Computed values

Formula, Symmetry, Case, Theory, Surface energy [J/m²]
V3AsO, Cmcm, (010) surface, r²SCAN, 1.59
Ca3Zr2O7, Cmcm, (511) surface, r²SCAN, 1.25